Formula	Space group	Case	Functional	Remark	Result
NbSi₂	No. 180	Co dopant on a Si site	RPBE + defect scattering theory	not checked against measurements; the functionals differ widely	average residual resistivity per at.% over crystal directions, dilute limit 71.8 μΩ cm per at.%
Si-doped β-Ga₂O₃ (C2/m, 2.5% of Ga sites substituted, 9.5×10²⁰ cm⁻³)	-	charge-neutral periodic doping, site bonded to 4 oxygen atoms, cell fixed to the undoped r2SCAN lattice, no spin-orbit interaction	LAK on r²SCAN geometries	the same calculation in HSE06 missed its lab check	theoretical bandgap shift upon doping, measured between the host-like band edges -0.009 eV
gas-phase dissociation RhMeCl⁺ → RhCl⁺ + CH3	-	-	ωB97M-V//ωB97X-D3(BJ)	not checked against measurements	ΔE of dissociation at 0 K 2.30 eV
HMe-amd adsorbed on Ni-terminated δ-Ni2Si(100) (axes b < a < c)	-	HMe-amd: N,N'-dimethylacetamidine	detailed balance with unit sticking on r²SCAN+rVV10//rev-vdW-DF2	the same calculation in rev-vdW-DF2 missed its lab check on binding energies	common logarithm of the desorption rate coefficient k_des in s⁻¹ at 200 °C -4.1; common logarithm of the desorption rate coefficient k_des in s⁻¹ at 300 °C -0.2; common logarithm of the desorption rate coefficient k_des in s⁻¹ at 400 °C 2.5
benzene adsorbed on amorphous Al2O3 with 7.2 OH per nm²	-	molecularly adsorbed at 0.90 per nm²	RPBE-D3//r²SCAN+rVV10	not checked against measurements; one small patch, and a learned potential made the glass; the surface is metastable, as it has a lower form	E_slab+ads − E_slab − E_ads,free -0.71 eV
surface decomposition of CH₃NH* to CH₃N* + H* on the Al termination of RuAl(100)	-	-	harmonic transition-state theory on rev-vdW-DF2	this method missed its lab check on barriers	lg(k_fwd/s⁻¹) at 200 °C 1.0; lg(k_fwd/s⁻¹) at 300 °C 3.3; lg(k_fwd/s⁻¹) at 400 °C 4.9; log10 of the reverse reaction rate per site in s⁻¹ at unit coverages and 300 °C 7.2
gaseous LaCl3(NHMe2)	-	name: trichloro(dimethylamine)lanthanum	ωB97M-V//ωB97X-D3(BJ)	not checked against measurements	ionisation energy (vertical) 10.72 eV; adiabatic IP (cation fragments into a weakly bound complex) 8.85 eV; vertical electron affinity (VEA) 0.01 eV; adiabatic electron affinity (EA_a) 0.55 eV; E(neutral) − E(anion) at the anion's equilibrium geometry 1.10 eV
CH₃C(CH₂)CH₃ on β-Mo₂N(001) with both Mo and N atoms in the terminating layer	-	-	optB88-vdW//rev-vdW-DF2	the same calculation in rev-vdW-DF2 missed its lab check	chemisorption or physisorption energy (negative if bound) -1.44 eV; formation energy relative to CH₄(g) and H₂(g) 1.83 eV
GaSb	No. 216	anti-phase boundary on the (110) plane, ε∥ = +2% (biaxial, in-plane, tension positive), repeat distance 30 Å	TASK on r²SCAN geometries	not checked against measurements	theoretical reference band gap, defect-free bulk 0.465 eV
Mn at the (11-23)[1-100] symmetric tilt grain boundary in hcp Ru	-	substituting for Ru, 1.21 solute atoms per nm²	LDA + Landauer transport	the same calculation in r2SCAN missed its lab check on pure metals' clean boundaries; what a magnetic solute adds depends strongly on the functional; may not be converged	segregation-induced change in GB specific resistance -0.001 fΩ m²; area-normalized resistance 0.644 fΩ m²; average reflection probability R 52.8 %; specific Landauer conductance (per unit area) 0.8203 ×10¹⁵ S/m²
elementary step Co(CH₃CH(CH₃)NC(CH₂)NCH(CH₃)CH₃)_ad → Co_ad + CH₃CH(CH₃)NC(CH₂)NCH(CH₃)CH₃_ad on silicon-terminated CoSi₂(111)	-	-	optB88-vdW//rev-vdW-DF2	the same calculation in rev-vdW-DF2 missed its lab check; the saddle has no imaginary mode on a rigid slab; DFT didn't follow the whole path; the saddle is mainly another motion than the bond's breaking	ETS − EIS, with the adsorbed reactant as initial state 1.12 eV
rutile TiO2 with 1 Mg for Ti and 1 O vacancy in 8 formula units	-	lowest arrangement found, (001) film at -2% biaxial strain, space group Cm, the ideal rutile cell's axes a ≤ b	r²SCAN+rVV10	this method missed its lab check; the cell is polar, so this may be a frozen ferroelectric's response; r2SCAN+rVV10 missed a lab check of how strain shifts anatase's soft mode; undoped rutile TiO2 comes out much too soft	soft-mode frequency (E ∥ a) 53 cm-1; frequency of the soft mode polarized along b 53 cm-1; frequency of the soft mode polarized along c 121 cm-1; fraction of the a-axis ionic permittivity due to the soft mode 0.10; soft-mode fraction of the ionic dielectric constant along b 0.10; c-axis soft-mode contribution normalized to the c-axis ionic dielectric constant 0.30
As in place of one W atom 2.2 Å below the W(110) surface	-	-	BEEF-vdW on rescaled rev-vdW-DF2 geometries	the same calculation in rev-vdW-DF2 missed its lab check on pure metals	energy change on replacing one tungsten atom with arsenic drawn from gaseous AsH₃ less 3/2 H₂, the removed atom going to solid tungsten 1.24 eV; E_segr from a like site at 4.4 Å depth to this site (negative if exothermic) 0.20 eV
CuAu-I ordered In₀.₅Ga₀.₅As	-	Si–H complex (Si_Ga–Hᵢ), In and Ga in alternate (001) planes (the real alloy is mostly random), charge 0, Cs symmetry, local vibrational mode: the 3rd highest of 5, a bend or wag of H across its bond to Si	HSE06 at r²SCAN's lattice	-	harmonic wavenumber for a supercell of 64 lattice sites with single-k-point sampling 824 cm-1
amorphous Si₃N₄ surface with 4.3 NH₂ and 4.3 NH groups per nm²	-	C atom (in C4F5; bonded to 2 C and F; C-C 1.33 to 1.43 Å, C-F 1.37 Å) of reacted hexafluorobutadiene (split into C4F5 (on N) and F (on Si)), surface coverage 0.86 nm⁻²	r²SCAN ΔSCF on r²SCAN+rVV10 geometries	not checked against measurements; one small patch, and a learned potential made the glass; the surface is metastable, as it has a lower form; other products may be lower	initial-state part of the C 1s shift (relative to C bonded to 2 C and F in gaseous C4F6) -1.45 eV
N vacancy near the Si₃N₄/polar-GaN interfaces	-	1.2 Å into the amorphous Si3N4 from interface 1, the Ga face, (0001), of GaN against Si3N4, total charge +2, reaction: H in the N vacancy → the vacancy + H on a nearby anion	HISS	one path at one site in one model; a higher saddle may be missing; more than one step, with one saddle converged; the products have a lower arrangement; not checked against measurements	Ea,rev 2.39 eV